{"compound": "AlN (aluminum nitride)", "system": "As-on-N substitution, spin state with total moment 1 μB for defect charge +3 and 2 μB for defect charge +2", "method": "HISS", "remark": "the spin is unsure; this method missed its lab check", "triple donor level (+3/+2) above E_v [eV]": 0.84, "triple donor level (+3/+2) below E_c [eV]": 5.78}
{"compound": "amorphous indium zinc oxide with an atomic In:Zn ratio of 2:1", "system": "random O atom, undefected", "method": "LAK with a full core hole on r²SCAN geometries", "remark": "such values missed their lab check; a learned potential made the glass", "64-site average of the O K-shell photoabsorption threshold E_th (0.25 Mb crossing, 1 eV smearing, calibrated to the experimental ZnO peak position) [eV]": 531.51, "photon energy at which the O K-edge absorption cross-section rises to 0.25 Mb (lowest of 64 sites, 1 eV broadening, calibrated on the experimental ZnO peak) [eV]": 530.71, "highest site-resolved O K-edge NEXAFS onset (64 sites, threshold of 0.25 Mb, spectra broadened by 1 eV and calibrated to the experimental peak of ZnO) [eV]": 532.61, "standard deviation (1σ) of the O K-edge absorption onset over 64 sites [eV]": 0.33, "site-averaged oxygen K-edge X-ray absorption onset for the 4 atoms bound to 2 indium and 1 zinc (taken at 0.25 Mb after 1 eV broadening and calibration to the experimental peak of ZnO) [eV]": 531.03, "site-averaged oxygen K-edge X-ray absorption onset for the 9 atoms bound to 2 indium and 2 zinc (taken at 0.25 Mb after 1 eV broadening and calibration to the experimental peak of ZnO) [eV]": 531.59}
{"compound": "initially bare 4H-SiC(11-20), after adsorbing 7.5 I per nm²", "system": "1.07 nm² cell", "method": "r²SCAN+rVV10", "remark": "this method missed its lab check on level shifts", "energy of the highest occupied electronic state in the slab's upper half, with the vacuum level at zero [eV]": -5.12, "LUMO energy of the top half of the slab with respect to the vacuum level [eV]": -3.60}
{"compound": "decomposition of adsorbed CH2OH to adsorbed HCHO and adsorbed H on silicon-terminated HfSi(210) (indexed with b < c < a)", "method": "harmonic transition-state theory on optB88-vdW//rev-vdW-DF2", "remark": "the same calculation in rev-vdW-DF2 missed its lab check on barriers", "log10 of the forward rate constant in s⁻¹ at 200 °C": 7.7, "log10 of the forward rate constant in s⁻¹ at 300 °C": 8.6, "log10 of the forward rate constant in s⁻¹ at 400 °C": 9.2, "log10 of the backward rate constant in site⁻¹ s⁻¹ at 300 °C and unit coverages": 0.9}